Calculated properties

Nb3W4Mo in P4/mmm, No. 123, [110] axis strained uniaxially by -3% | PBEsol+DMFT | maximum long-time d-shell magnetic moment in the paramagnetic phase 0.049 μB | instantaneous d-shell moment (maximum over sites) 1.718 μB | mass enhancement m*/m 1.034